DFT results

| Formula | Space group | Functional | Result | observed |
|---|---|---|---|---|
| MnBeSi | P4/nmm | DFT (r2SCAN) | crystal density 4.56 g cm⁻³; atomisation energy per atom 4.00 eV/atom; total density of states (TDOS) at E_F 0.224 per eV per atom | - |
| CsNaS | P4/nmm | HSEsol | computed direct band gap 3.66 eV; crystal density 3.56 g cm⁻³; formation energy ΔE_cp relative to the most competing phases -37 meV/atom | - |
| Th4Ir4Pd3Pt | Pmmm | DFT (r2SCAN) | formation energy -0.95 eV/atom | - |
| Ra2BaPoO6 | R-3 | hybrid DFT (HSE06) | formation energy -2.00 eV/atom | - |
| SrMnAsH | P4/nmm | DFT (r2SCAN) | crystal density 4.74 g cm⁻³; formation energy ΔE_cp relative to the most competing phases -69 meV/atom; atomisation energy per atom 3.45 eV/atom | - |
| Os2ReO6 | P4_2/mnm | DFT (r2SCAN) | net magnetization 0.00 Bohr magnetons per atom | - |
| CaBeC | P4/nmm | DFT (r2SCAN) | formation energy -0.11 eV/atom | - |
| EuCuTeF | P4/nmm | r2SCAN+U, with Eu²⁺ and U = 5 eV | bottom of the unoccupied 4f states (r2SCAN+U) 9.4 eV; r2SCAN+U energy of the highest occupied 4f state -1.3 eV | - |
| orthorhombic perovskite lanthanum gallate | - | DFT (r2SCAN) | net magnetization 0.00 Bohr magnetons per atom | - |
| Ni11Ga9 | P4/m | DFT (r2SCAN) | mean atomic volume 11.8 Å^3/atom | - |
| CrFeP4 | P2/m | DFT (r2SCAN) | computed bandgap energy 0.26 eV | - |
| HfFe6Al6 | C2/m | DFT (r2SCAN) | mean atomic volume 13.7 Å^3/atom | - |
| Eu2MoO6 | I-42m | DFT (r2SCAN) | crystal density 6.10 g cm⁻³; atomisation energy per atom 5.73 eV/atom | - |
| Ba2CdAs2 | Cmc21 | DFT-PBE | computed bandgap energy 0.43 eV | - |
| ZnSi4P4Br2 | P-3m1 | r2SCAN+rVV10 | mean atomic volume 21.7 Å^3/atom | - |
| LiReO4 | F-43m | DFT (r2SCAN) | crystal density 2.84 g cm⁻³; formation energy ΔE_cp relative to the most competing phases 21 meV/atom; atomisation energy per atom 5.39 eV/atom | LiReO4 (phase not stated): density 4.61 g/cm³ |